Computed values

CHGNet 0.3.0 (machine-learned potential) predicts that spinel zinc thiochromite (Fd-3m) ((001)-plane biaxial strain: -2.4%, cell clamped out of plane) has an energy relative to the unstrained cell of 11.25 meV/atom and a mean in-plane stress, positive in tension of -4.223 GPa.
r2SCAN+rVV10 gives boron arsenide (BAs) (P63/mmc) ((0001)-plane biaxial strain: -3%) an energy relative to the unstrained cell of 52.49 meV/atom and a mean in-plane stress, positive in tension of -16.36 GPa.
PET-OMat-S (machine-learned potential) predicts that Co3Au3Sn2 (P-6m2) ((0001)-plane biaxial strain: -1.5%) has an energy relative to the unstrained cell of 2.747 meV/atom and a mean in-plane stress, positive in tension of -1.820 GPa.
PBE predicts that ordered CdS0.5Se0.5 (P3m1) ((0001)-plane biaxial strain: -1.5%) has an energy relative to the unstrained cell of 3.328 meV/atom and a mean in-plane stress, positive in tension of -1.279 GPa.
rev-vdW-DF2 predicts that Ge4SSe2Te (Pm) (uniaxial [001] strain of +4.5%, laterally clamped) has an energy relative to the unstrained cell of 5.326 meV/atom and a uniaxial stress, positive in tension of 1.488 GPa.
PET-OMat-S (machine-learned potential) gives Ni3AuCu2Sn2 (Pm) ((001)-plane biaxial strain: -2.4%) an energy relative to the unstrained cell of 4.479 meV/atom and a mean in-plane stress, positive in tension of -1.388 GPa.
MACE-MPA-0 (machine-learned potential) predicts that InGaAlN3 (P3m1) (+2.4% uniaxial strain along [0001], other dimensions held) has an energy relative to the unstrained cell of 7.448 meV/atom and a uniaxial stress, positive in tension of 7.528 GPa.
SevenNet-0 (machine-learned potential) gives NiAs-type chromium monotelluride (P63/mmc) ((0001)-plane biaxial strain: -3%, cell clamped out of plane) an energy relative to the unstrained cell of 13.89 meV/atom and a mean in-plane stress, positive in tension of -3.347 GPa.
PBE+D3(BJ) predicts that InGaSSe (P-6m2) ((0001)-plane biaxial strain: +2%, cell clamped out of plane) has an energy relative to the unstrained cell of 5.974 meV/atom and a mean in-plane stress, positive in tension of 1.938 GPa.
PET-OMat-S (machine-learned potential) gives CuZnO2 (P-4m2) ((001)-plane biaxial strain: +3%) an energy relative to the unstrained cell of 3.308 meV/atom and a mean in-plane stress, positive in tension of 1.515 GPa.
MACE-MPA-0+D3(BJ) (machine-learned potential) predicts that In6Ga2Te3Se5 (Pm) ((001)-plane biaxial strain: -2%) has an energy relative to the unstrained cell of 5.690 meV/atom and a mean in-plane stress, positive in tension of -1.550 GPa.
LDA predicts that K2NiF4-type Sr2ZrO4 (under uniaxial strain of -2.4% in the [001] direction) has an energy relative to the unstrained cell of 6.483 meV/atom and a uniaxial stress, positive in tension of -5.739 GPa.
PBE gives LaLuO3 (P3m1) (-2.4% biaxial strain in the (0001) plane) an energy relative to the unstrained cell of 14.90 meV/atom and a mean in-plane stress, positive in tension of -6.881 GPa.
PET-OMat-S (machine-learned potential) predicts that NaAlSi (P4/nmm) ((001)-plane biaxial strain: +1.5%) has an energy relative to the unstrained cell of 2.627 meV/atom and a mean in-plane stress, positive in tension of 1.304 GPa.
PBEsol gives ordered Sn1.5Ge1.5N4 (P-6) ((0001)-plane biaxial strain: -2%) an energy relative to the unstrained cell of 8.179 meV/atom and a mean in-plane stress, positive in tension of -4.561 GPa.
rigid-ion Morse (force field) gives ordered Si0.25Ge0.75O2 (Immm) ((001)-plane biaxial strain: -1%) an energy relative to the unstrained cell of 3.896 meV/atom and a mean in-plane stress, positive in tension of -6.957 GPa.
PBE gives a 2D form of Pb2Sn2I7Br (biaxial in-plane strain ε = +2%) an energy relative to the unstrained cell of 2.552 meV/atom and a mean in-plane stress, positive in tension of 0.353 N/m.
PET-OMat-S+D3(BJ) (machine-learned potential) gives ordered Mg0.5Hg0.5Se (Pm) ((001)-plane biaxial strain: +0.5%) an energy relative to the unstrained cell of 0.320 meV/atom and a mean in-plane stress, positive in tension of 0.368 GPa.
PET-OMAD-S (machine-learned potential) predicts that ThCr2Si2-type LaPd2As2 ((001)-plane biaxial strain: +2%, cell clamped out of plane) has an energy relative to the unstrained cell of 10.66 meV/atom and a mean in-plane stress, positive in tension of 4.327 GPa.
PBEsol gives Be3ZnO4 (I-42m) (+1.5% biaxial strain in the (001) plane) an energy relative to the unstrained cell of 2.768 meV/atom and a mean in-plane stress, positive in tension of 3.830 GPa.
PBE gives PtCoSi2 (Pmc21) (uniaxial [100] strain of +2.4%, laterally clamped) (remark: doubtful) an energy relative to the unstrained cell of 5.438 meV/atom.
PET-MAD-S 1.6 (machine-learned potential) gives Rb2SiF6 (Fm-3m) (-1% uniaxial strain along [111]) an energy relative to the unstrained cell of 0.161 meV/atom and a uniaxial stress, positive in tension of -0.308 GPa.
PBE predicts that ordered Ge0.4Si0.6 (R-3m) ((11-20)-plane biaxial strain: +1.5%) has an energy relative to the unstrained cell of 5.163 meV/atom and a mean in-plane stress, positive in tension of 2.571 GPa.
r²SCAN predicts that Pd3Au3Sn2 (Pmm2) ((001)-plane biaxial strain: -2.4%, cell clamped out of plane) (remark: doubtful) has an energy relative to the unstrained cell of 20.55 meV/atom.